Simulation summary

Formula, Symmetry, Method, Result
Ga2InScN4, "P3m1, no. 156", PBEsol, atomic volume 13 Å³/atom
Hg2ZnO3, "Cc, no. 9", PBEsol, ρ 9.495 g/cm3; cell parameter along the b axis 11.15 angstrom; avg. distance from Hg to its 4 NNs 2.278 angstrom